Calculated properties

alpha-Ga2O3 (space group R-3c), In on Ga's site, neutral / HSE06 (partly with r2SCAN force constants) + T-matrix (remark: not checked against measurements) / lowest resonance frequency of phonon scattering from scattering phase shifts, sharp and broad resonances alike: 4.1 THz
gallium zinc oxide (amorphous, 2 Ga per 1 Zn), O atom (bonded to 2 Ga and 2 Zn at 1.94 to 2.04 Å), undefected host, quenched structure no. 8 / LAK on r2SCAN geometries (remark: such values missed their lab check; a learned potential made the glass) / ¹⁷O quadrupolar coupling constant C_Q: -2.12 MHz
monoclinic ZrO$_{2}$, Mn dopant on a Zr site ($\mathrm{Mn_{Zr}}$), charge 0, spin 3/2, about C1 symmetry, nucleus: Mn with 6 O at 1.84 to 2.16 Å, part of the defect and with the most spin / r2SCAN on HSE06 geometries (remark: not checked against measurements) / manganese-55 quadrupolar coupling constant: -16.5 MHz
amorphous In-Ga-Zn oxide (In:Ga:Zn = 3:2:1), O atom (neighbours Ga at 1.87 Å (which has 4 O), Zn at 1.91 Å (3 O), In at 2.18 Å (5 O), In at 2.48 Å (6 O); 2.47 Å from the defect) at an O vacancy (charge +2; the missing O was bonded to 2 In, 1 Ga and 1 Zn; nearest metals In at 2.3 Å, In at 2.3 Å, Ga at 2.3 Å, Zn at 2.4 Å and Ga at 3.6 Å), 1 eV broadening, energy scale calibrated to ZnO's measured peak / LAK with a full core hole on r2SCAN geometries (remark: such values missed their lab check; a learned potential made the glass; includes a lasting rearrangement of the glass) / O K-edge onset energy (σ = 0.25 Mb): 532.54 eV / O K-edge XAS centroid (528–548 eV): 538.31 eV / 1st peak energy in O K-XANES (of 2 peaks): 534.7 eV / O K-edge absorption peak energy (2nd of 2 peaks): 538.4 eV
threefold-coordinated Si with two Si and one O neighbours and a dangling bond, near the SiO$_{2}$/Si(001) interface (model 3), 0.7 Å into the Si from interface 2, total charge 0, reaction: Si-H + HF → Si-F + H2 / r²SCAN (remark: one path at one site in one model; an end point may not be fully relaxed; the path dips below its end; the products have a lower arrangement; only H's modes are counted; not checked against measurements) / zero-point energy contribution to the forward reaction barrier for hydrogen (¹H): -0.117 eV / ΔE$_{ZPE}$‡ (forward, D): -0.083 eV / zero-point energy correction to the reverse barrier for hydrogen: -0.040 eV / zero-point correction to the reverse barrier with deuterium: -0.028 eV / change in reaction energy due to zero-point energy, for hydrogen: -0.077 eV / reaction ZPE change, products minus reactants, with D: -0.055 eV
hafnon (HfSiO$_{4}$), vacant O site neighboring a La dopant on a Hf site ($\mathrm{Va_{O}}$–$\mathrm{La_{Hf}}$), charge -2, spin 1/2, about Cs symmetry, nucleus: Hf with 7 O at 2.10 to 2.28 Å, with the most spin / HSE (remark: hardly checked against measurements for such a metal; the orbital term is left out, and may be large; the isotropic part lacks core polarization) / principal component of A(¹⁷⁷Hf) with the smallest absolute value: 147 MHz / principal component of A(¹⁷⁷Hf) with the second-largest magnitude: 159 MHz / ¹⁷⁷Hf HFC principal value A$_{ii}$ (greatest in magnitude): 194 MHz
amorphous In-Zn oxide (In:Zn = 1:1), O atom (neighbours Zn at 1.88 Å (which has 4 O), In at 2.03 Å (5 O), In at 2.16 Å (5 O); 3.18 Å from the defect) at an O vacancy with one H 3.4 Å away (charge -1; as H on metal; the missing O was bonded to 3 In and 1 Zn; the metals nearest to the vacant site are Zn at 1.6 Å, In at 1.9 Å, In at 1.9 Å, In at 2.8 Å and In at 3.4 Å) / HSE06 on r2SCAN geometries (remark: such values missed their lab check; a learned potential made the glass; it may ionize in a larger cell; metals trap two of the electrons, and in HSE06 such forms are almost never as stable as charge +1) / ¹⁷O quadrupolar coupling constant C_Q: 4.97 MHz / EFG asymmetry parameter η: 0.33
Co (space group P6$_{3}$/mmc, no. 194), P trapped at a vacancy, FM order, 12 Co around P, vacancy creation included, P from PH$_{3}$ decomposition with H$_{2}$ evolution / PBEsol on rescaled RPBE geometries (remark: not checked against measurements) / energy of solution ΔE$_{sol}$ (ZPE not included): -1.15 eV / ZPE-corrected solution energy (ZPE from RPBE): -1.35 eV
all-amorphous ZrO$_{2}$-on-SiO$_{2}$ stack, Zr atom (bonded to 1 H at 1.81 Å and 5 O at 2.06 to 2.31 Å; bonded to the added H; 1.0 Å into the amorphous ZrO2 from the interface) at interstitial H (charge -1; 0.4 Å into the amorphous SiO2 from the interface) in a stack / PBEsol ΔSCF on HSE06 geometries (remark: atoms' shifts narrowly missed their lab check; one small model of the interface; includes a wider rearrangement of the stack) / Zr 3d core-electron binding energy shift (ΔCEBE), zeroed at the interior average of the amorphous ZrO$_{2}$ film without the defect: -0.36 eV / Zr 3d initial-state shift with respect to the average binding energy in the interior of the amorphous ZrO$_{2}$ without the defect: -0.42 eV / Zr 3d CLS, screening part (ref. mean line inside defect-free a-ZrO$_{2}$): 0.06 eV
bare Al(111), band of the antisymmetric N-C stretch of CH3 bonded to N (mixed with the rock of CH3 bonded to N; the lower in wavenumber of 2 such; one mode per cell) at the reacting site after the step Hf(NMe2)4 → Hf(NMe2)3* + NMe2*, 1.1 nm² cell / rev-vdW-DF2 (remark: such values missed their lab check in r2SCAN+rVV10; the product may have lower forms) / harmonic wavenumber: 1013 1/cm
(2×1) Ge(100) with one fluorine atom chemisorbed on each atom of the surface dimers, etch step (*Ge)2(*GeF)GeF + NH3(g) → (*Ge)2(*GeF)Ge(NH2) + HF(g) (NH3 replacing F), simulation cell of 1.28 nm² / RPBE//r2SCAN+rVV10 (remark: r2SCAN+rVV10 missed its lab check on barriers; a lower path may exist) / activation energy from the adsorbed state: 0.44 eV / relative TS energy (separated reactants = 0): 0.12 eV / activation barrier in the backward direction from an intermediate: 0.18 eV / ΔE$_{overall}$ (maximum of later-state minus earlier-state energy, incl. desorption): 0.64 eV
bare Au(111), ordered monolayer of the alkyne C6H10 (R-C≡CH → RCC* + ½ H2, R = butyl), 5.49 molecules per nm², 2 per cell / BEEF-vdW on rev-vdW-DF2 geometries (remark: not checked against measurements; without the herringbone reconstruction) / grafting energy per molecule from the vapour onto the ungrafted surface (favourable when negative): 0.48 eV / work function of the bare surface: 5.37 eV
amorphous In-Ga-Zn-O (In:Ga:Zn = 1:2:1), Ga atom (bonded to 5 O; 3.82 Å from the defect) at an O vacancy holding one H (charge -1; as H on metal; the missing O was bonded to 1 In and 2 Ga; nearest metals Ga at 1.9 Å, In at 2.0 Å, Ga at 2.5 Å, Zn at 2.7 Å and In at 3.1 Å) / LAK on r2SCAN geometries (remark: such values missed their lab check; a learned potential made the glass; metals trap two of the electrons, and in HSE06 such forms are almost never as stable as charge +1; includes a lasting rearrangement of the glass) / ⁷¹Ga quadrupolar coupling constant C_Q: 19.5 MHz
monoclinic HfO2 (space group P21/c), Ag on Hf's site, charge +2, spin 1/2, about C1 symmetry, nucleus: O with 1 Ag at 2.10 Å and 3 Hf at 2.23 to 2.50 Å, 2.56 Å from the atom with the most spin / HSE / p contribution to the site's PAW-sphere spin magnetisation: 0.069 electrons
(001)-oriented tetragonal P4mm BaTiO$_{3}$ sandwiched between SrO-terminated SrRuO$_{3}$(001) (bottom) and Pd(001) (top), with the electrodes shorted, 17 cation planes ending in TiO$_{2}$, cubic perovskite SrRuO$_{3}$ and fcc Pd electrodes coherently matched to the film, abrupt single-domain model, P pointing from the top interface toward the bottom after self-switching from the opposite polarity / RPBE on r2SCAN+rVV10 geometries (remark: not checked against measurements; sensitive to spin; a band edge is near the Fermi level in r2SCAN+rVV10, so carriers may spill into the film) / E$_{⊥}$ in the film (normal to the film plane, negative if opposing P): -1.0 MV/cm
amorphous Ga-Zn oxide (Ga:Zn = 5:1), O atom (bonded to 3 Ga and 1 Zn; to 3 Ga without the defect; 3.33 Å from the defect) at an O vacancy (charge 0; the missing O was bonded to 3 Ga; nearest metals Ga at 1.2 Å, Ga at 1.7 Å, Ga at 2.6 Å, Ga at 3.1 Å and Ga at 3.1 Å) / LAK on r2SCAN geometries (remark: such values missed their lab check; a learned potential made the glass; includes a lasting rearrangement of the glass; the sign means little, as η is near 1) / ¹⁷O quadrupolar coupling constant C_Q: -3.55 MHz
elementary step CH$_{3}$OH* → CH$_{3}$* + OH* on Ru(0001) at an O precoverage of 11.8 nm⁻², in-plane cell area 1.02 nm² / r2SCAN+rVV10//rev-vdW-DF2 (remark: not checked against measurements) / ΔE of reaction with adsorbates at infinite separation: 0.44 eV
surface reaction CH$_{3}$CH$_{2}$OH_ads → CH$_{3}$CH$_{2}$O_ads + H_ads on Mo(110) with 2.9 × 10¹⁴ cm⁻² of preadsorbed (CH$_{3}$)$_{3}$CN, in-plane cell area 1.75 nm² / harmonic transition-state theory on optB88-vdW//rev-vdW-DF2 (remark: the same calculation in rev-vdW-DF2 missed its lab check on clean surfaces' barriers; any barrier to entering the layer is left out) / log₁₀ of the reaction probability per gas-surface collision at 300 °C, without blocking by the layer: -1.1
SiH$_{3}$N(CH$_{3}$)$_{2}$_ad on the Si-terminated (112) facet of tetragonal WSi$_{2}$ in the presence of 14.5 preadsorbed silicon atoms per nm², in-plane cell area 1.24 nm² / rev-vdW-DF2 (remark: this method missed its lab check on clean surfaces; the search may have missed a lower arrangement of the layer) / adsorption energy E$_{ads}$ (negative = bound): -1.15 eV / change in adsorption energy relative to the clean surface (positive = weaker binding): 0.17 eV
lone iridium adatom at a B step on Ir(111) whose edge has tin in every second site / transition-state theory on r2SCAN+rVV10 (remark: this method missed its lab check on barriers; the search for paths was incomplete; the adatom is metastable, as it's lower once it enters or rearranges the surface; a saddle lies slightly off the traced path; the added element's arrangement is assumed) / per-path rate constant for hopping along the foot of the step at 25 °C: 0.00043 s⁻¹
bixbyite In2O3 (space group Ia-3), N on O's site next to N on O's site, charge +2, spin 1, about C2 symmetry, nucleus: O with 4 In at 2.10 to 2.28 Å, 3.25 Å from the atom with the most spin, mean of 2 alike / HSE / principal component of A(¹⁷O) with the smallest absolute value: -3.20 MHz / ¹⁷O principal hyperfine coupling constant (middle by magnitude): -3.29 MHz / largest-magnitude principal value of the ¹⁷O hyperfine tensor: -7.01 MHz / core-polarization contribution to the ¹⁷O isotropic hyperfine coupling constant: 0.85 MHz
cyclo[CCHCH2CHCHCHCHCH] adsorbed on Al/Cu-terminated θ-CuAl2(101) / optB88-vdW//rev-vdW-DF2 (remark: the same calculation in rev-vdW-DF2 missed its lab check) / formation energy referenced to gas-phase CH$_{4}$ and H$_{2}$: 8.81 eV
B diffusion along the Σ11 (113)[1-10] symmetric tilt grain boundary in bcc W / GGA-PBEsol (remark: the same calculation in r2SCAN missed its lab check) / diffusion activation energy along [1$\bar{1}$0], including any defect formation: 2.33 eV / diffusion activation energy along [33$\bar{2}$], including any defect formation: 5.56 eV / activation energy in the easiest direction minus the bulk value: 0.73 eV / lowest grain-boundary diffusion activation energy relative to bulk, including the segregation energy: -3.70 eV
reaction AlH(Me-amd)* → Al(Me-amd)* + H* on Al-terminated NiAl(100), Me-amd: N,N'-dimethylacetamidinate / harmonic transition-state theory on r2SCAN+rVV10//rev-vdW-DF2 (remark: the same calculation in rev-vdW-DF2 missed its lab check on barriers) / log10 of the forward rate constant in s⁻¹ at 200 °C: 4.5 / log10 of the forward rate constant in s⁻¹ at 300 °C: 6.0 / log10 of the forward rate constant in s⁻¹ at 400 °C: 7.1 / base-10 logarithm of the per-site reverse rate constant in s⁻¹ at 300 °C and unit coverages: 4.7